First-principles data

## a-InGaZnO (In:Ga:Zn = 1:3:2), O vacancy holding one H (charge 0; as H on metal; the missing O was bonded to 2 In and 1 Ga; nearest metals In at 1.7 Å, In at 2.0 Å, Ga at 2.2 Å, Zn at 3.4 Å and Zn at 3.5 Å)
r2SCAN meta-GGA results
remark: not checked against measurements; a learned potential made the glass; this form is never the stable one in HSE06
standard deviation of the whole ESR pattern from In, Ga and H hyperfine splittings: 481.3 mT
standard deviation of the whole ESR pattern from In, Ga and H hyperfine splittings (without the nucleus that adds most): 57.8 mT
participation ratio of the spin (as a share of a cell of about 170 atoms): 0.037

## a-HfO2 (6.7 OH/nm²), reaction [C5H9O2]* + Hf(NMe2)4 → NMe2* + [C5H9O2]Hf(NMe2)3* (Hf(NMe2)4 = tetrakis(dimethylamido)hafnium) at a full inhibitor layer of pivalic acid (bound by tBuCOOH + OH* → C5H9O2* + H2O; 3.3 per nm²), 1.19 nm² surface unit cell
rev-vdW-DF2//r2SCAN+rVV10 results
remark: not checked against measurements; a chelated product may be lower; a product has no bond to the surface, and might desorb; one patch of a glass that a learned potential made
reaction energy (from the separated reactants to the adsorbed products): 0.34 eV

## 2H-MoSe2 (space group P63/mmc), Sb on Mo's site
DD-RSH-CAM results
remark: this method missed its lab check
transition level above valence band (0/-1): 0.49 eV
transition level below conduction band (0/-1): 0.89 eV

## dissociation of adsorbed SiBr3N(CH3)2 into adsorbed N(CH3)2 and SiBr3 on the Si-terminated (112) surface of tetragonal MoSi2
harmonic transition-state theory on rev-vdW-DF2 results
remark: this method missed its lab check on barriers; only an estimate, as no saddle converged
log10 of the forward rate constant in s⁻¹ (200 °C): 4.8
log10 of the forward rate constant in s⁻¹ (300 °C): 6.4
log10 of the forward rate constant in s⁻¹ (400 °C): 7.5
log10 of the backward rate constant in s⁻¹ (300 °C, per site at unit coverages): -4.0
log10 of the reaction probability per collision from the gas (300 °C): -4.1

## Ga + Re system (two neutral atoms in free space), lowest state found, referenced to the free atoms
scalar-relativistic r2SCAN results
remark: not checked against measurements
interaction energy (0.8 Å apart): 457.7 eV
interaction energy (0.9 Å apart): 276.2 eV

## Al/Nb-substituted SrHfO3 in the perovskite structure (1 Hf-site Al and 1 Hf-site Nb per 8 f.u.), stress-free P-1 cell, most stable atomic arrangement found
DFT (PBEsol) results
remark: not checked against measurements
lowest zone-center optical phonon (40-atom cell, no LO-TO splitting): 36 cm-1
highest zone-center optical phonon (40-atom cell, no LO-TO splitting): 834 cm-1

## gas-phase oxidative addition RhCp + NH3 → RhH(NH2)Cp
PW6B95-D3(BJ)//ωB97X-D3(BJ) results
remark: the same calculation in ωB97M-V missed its lab check on activation energies
activation enthalpy at 298 K (from separated reactants, singlet path): 26.6 kJ/mol

## Y + Hg system (two neutral atoms in free space), lowest state found, referenced to the free atoms
scalar-relativistic r2SCAN results
remark: not checked against measurements
interaction energy (1.4 Å apart): 50.26 eV
interaction energy (1.5 Å apart): 34.25 eV
interaction energy (1.6 Å apart): 23.54 eV
interaction energy (1.8 Å apart): 11.23 eV
interaction energy (2 Å apart): 5.251 eV
interaction energy (2.2 Å apart): 2.292 eV

## the transition state of the gas-phase oxygen transfer Co(CO)2(NO) + N2O → CoO(CO)2(NO) + N2, triplet path, step 1 of 2
ωB97X-D3(BJ) results
remark: spin-contaminated
N-O distance (bond that the reaction breaks): 1.34 Å
N-O Mayer bond order (bond that the reaction breaks): 1.07
Co-O distance (bond that the reaction forms): 1.99 Å
Co-O Mayer bond order (bond that the reaction forms): 0.53

## a-TiO2 (4.1 OH/nm²), reaction O-H* + RuO4 → O-RuO3(OH)*, surface cell area 1.46 nm², p = 10 Pa
transition-state theory on optB88-vdW//r2SCAN+rVV10 results
remark: r2SCAN+rVV10 missed its lab check on sticking probabilities; one patch of a glass that a learned potential made; the product can fall back, so it assumes a further step that takes 1 s
log10 of the net rate per site in s⁻¹, ignoring competing reactions (150 °C): -16.2
log10 of the net rate per site in s⁻¹, ignoring competing reactions (250 °C): -15.7
log10 of the net rate per site in s⁻¹, ignoring competing reactions (350 °C): -15.4
log10 of the net rate per site in s⁻¹, ignoring competing reactions (450 °C): -15.1

## CuAl2 (copper dialuminide) (space group I4/mcm), aluminum atoms randomly occupying copper lattice sites, concentration 36% on the copper sublattice, 11.9 per 100 sites overall
DFT (PBEsol) results
typical distance from Cu to the nearest Cu: 2.50 Å
typical distance from Cu to the nearest Al: 2.47 Å
typical distance from Al to the nearest Al: 2.67 Å

## amorphous SiO2 with a surface OH density of 4.1 nm⁻², band of the Si-O stretch of OH bonded to Si (mixed with the bend of OH bonded to Si; motion of the slab's own bonds; the higher in wavenumber of 2 such; one mode per cell) at the reacting site after the step O-H* + O-HfCl3* → (O)2HfCl2* + HCl (earlier: HfCl4 binds at O-H and loses Cl as HCl), 1.5 nm² supercell
DFT (PBEsol) results
remark: not checked against measurements; one small patch, and a learned potential made the glass; the product may have lower forms
infrared intensity (per cell, field normal to the surface): 32 km/mol

## c-boron monoarsenide, point defect Fe_B, net charge +1 per defect, number density 1 x 10^20/cm^3, scattering by free charge carriers excluded
r2SCAN + T-matrix and Boltzmann transport results
remark: this method missed its lab check on dopants that give free carriers
mean phonon-defect scattering rate from the mass change alone (1.5 THz): 0.089 ns⁻¹
mean phonon-defect scattering rate from the mass change alone (2 THz): 0.32 ns⁻¹
mean phonon-defect scattering rate from the mass change alone (3 THz): 2.4 ns⁻¹
mean phonon-defect scattering rate from the mass change alone (4 THz): 17 ns⁻¹
mean phonon-defect scattering rate from the mass change alone (6 THz): 16 ns⁻¹
mean phonon-defect scattering rate from the mass change alone (8 THz): 7.3 ns⁻¹

## non-crystalline InGaZnO4, Zn atom (neighbours O at 2.01, 2.03, 2.06 and 2.09 Å; H at 1.90 Å; nearest metal Zn at 2.86 Å; 1.9 Å from the defect) at an O vacancy holding one H (charge +1; as H on metal; the missing O was bonded to 1 In, 2 Ga and 1 Zn; nearest metals Zn at 2.0 Å, Ga at 2.2 Å, In at 2.3 Å, Zn at 3.3 Å and Ga at 3.4 Å)
r2SCAN meta-GGA results
remark: not checked against measurements; a learned potential made the glass; includes a lasting rearrangement of the glass; without the cell's charged background, about 0.2 eV higher per unit of positive charge; with the core hole its sign may differ
initial-state Zn 1s binding-energy shift (relative to its element's mean in the defect-free film): 0.00 eV
initial-state Zn 1s binding-energy shift (relative to the same atom without the defect): 0.56 eV

## O(2×1)/Mo(110) with threefold-hollow adsorption at θ_O = 0.5, surface Mo atom (bonded to O and 10 Mo, and to C of the adsorbate; 1.1 Å below the adsorbate-free surface's top heavy atom) beside intact adsorbed MeCHO, at a coverage of 0.89/nm²
r2SCAN on r2SCAN+rVV10 geometries results
Bader charge of Mo (ground state): 0.49 e
Bader charge of Mo (with the core hole, counting its charge): 0.05 e

## first transition state (TS1) along the pathway by which HF breaks the Sn–O bond of Sn(OH)2F-OSn(OH)3 (a cluster representing SnO2) in water, 3 further explicit waters, etchant at 1 mol/L, a path on which the metal first binds the new group; at this point: Sn-F forms and 2 H transfers
ωB97M-V/SMD//B3LYP-D4 results
Sn-O Wiberg bond order (bond to the leaving group): 0.39
intrinsic atomic orbital charge on the central Sn: 2.02 e
intrinsic atomic orbital charge on the leaving O: -0.85 e
Sn-F Wiberg bond order (forming bond): 0.04

## the reaction Al(C2H5)F* → Al(C2H5)* + F* on Al/Ir-terminated IrAl(110)
harmonic transition-state theory on RPBE//rev-vdW-DF2 results
log10 of the forward rate constant in s⁻¹ (200 °C): 4.9
log10 of the forward rate constant in s⁻¹ (300 °C): 6.4
log10 of the forward rate constant in s⁻¹ (400 °C): 7.4
log10 of the backward rate constant in s⁻¹ (300 °C, per site at unit coverages): 11.6

## the reaction H2* + Cl* → HCl* + H* on Ru(0001)
r2SCAN+rVV10//rev-vdW-DF2 results
remark: not checked against measurements
reaction energy (each species adsorbed separately): 1.42 eV

## a-InGaZnO (In:Ga:Zn = 2:1:3), In atom (neighbours O at 2.08, 2.12, 2.18, 2.21, 2.27 and 2.29 Å; nearest metal Zn at 3.11 Å; 3.53 Å from the defect) at an O vacancy (charge +1; the missing O was bonded to 2 In and 2 Zn; nearest metals Zn at 2.0 Å, In at 2.1 Å, In at 2.4 Å, Zn at 2.8 Å and In at 3.4 Å)
LAK on r2SCAN geometries results
remark: not checked against measurements; a learned potential made the glass; it may ionize in a larger cell; the isotropic part lacks core polarization; this form is never the stable one in HSE06
isotropic ¹¹⁵In hyperfine coupling: 88.0 MHz
principal ¹¹⁵In hyperfine value (smallest in size): 87.0 MHz
principal ¹¹⁵In hyperfine value (middle in size): 88.0 MHz
principal ¹¹⁵In hyperfine value (largest in size): 89.0 MHz

## Ag (space group Fm-3m), Sn on Ag's site at the intrinsic stacking fault on (111), relative to its site in the bulk
RPBE on rescaled r2SCAN geometries (VASP) results
remark: not checked against measurements
site energy (1.2 Å from the fault's middle, in hexagonal stacking): -0.022 eV
site energy (3.6 Å from the fault's middle, in cubic stacking): -0.003 eV

## aqueous [Co(HO2)2(H2O)3], trigonal bipyramidal, quartet, ligand bound by 2 O, protonated at O ×2; ligand, in any protonation state: peroxide
ωB97M-V/SMD//B3LYP-D4 with no outer waters results
HOMO energy: -8.963 eV
LUMO energy (may be a diffuse state): 0.704 eV
continuum solvation energy: -137.7 kJ/mol
dipole moment: 5.34 D

## amorphous Ta2O5 with 4.7 OH per nm², reaction O-H* + Ru(tmm)(CO)3 → O-Ru(CO)3(tmm·H)* (Ru(tmm)(CO)3 = tricarbonyl(trimethylenemethane)ruthenium) at a full inhibitor layer of ethanol (bound by EtOH + OH* → C2H5O* + H2O; 4.7 per nm²), less one molecule per cell,, 1.27 nm² cell, gas at 10 Pa
transition-state theory on ωB97M-V//r2SCAN+rVV10 results
remark: not checked against measurements; one patch of a glass that a learned potential made; the slab has a lower form; with estimated vibrations
Arrhenius activation energy of the reaction from the adsorbed state (250 °C): 1.15 eV
log10 of the rate constant of the reaction from the adsorbed state in s⁻¹ (250 °C): 1.1
log10 of the reverse rate constant in s⁻¹ (250 °C): 0.2
log10 of the forward rate per site in s⁻¹, ignoring the reverse reaction (250 °C): -6.4

## H–Si(100)(2×1) with one Si–H bond per dimer atom, band of the bend of SiH bonded to three Si (4 modes per cell) at the reacting site after the step Si-H* + Hf(NEtMe)4 → Si-Hf(NEtMe)3* + HNEtMe, 1.2 nm² supercell
DFT (PBEsol) results
remark: the product may have lower forms
harmonic wavenumber (intensity-weighted mean): 584 cm-1

## gaseous Al(NEtMe)2, name: bis(ethylmethylamido)aluminium
binary-encounter-Bethe (BEB) theory on Hartree-Fock orbitals with an ωB97M-V threshold results
remark: not checked against measurements
total electron-impact ionization cross section at 8 eV: 0.221 Å²
total electron-impact ionization cross section at 10 eV: 0.835 Å²
total electron-impact ionization cross section at 12 eV: 1.75 Å²
total electron-impact ionization cross section at 15 eV: 3.71 Å²
total electron-impact ionization cross section at 20 eV: 8.73 Å²
total electron-impact ionization cross section at 30 eV: 16.2 Å²